With DFT (r2SCAN), we obtain for Ho2ReO5 (I4/m) a volume of 12.8 Å³/atom. Calculations on Sr6P3S (P21/c) with r2SCAN+rVV10 yield a volume of 31.9 Å³/atom. Calculations on NiPd2Te6 (C2/m) with r2SCAN+rVV10 yield a volume of 23.9 Å³/atom. Calculations on Na3CrO4 (P21) with r2SCAN+U yield a volume of 14.6 Å³/atom.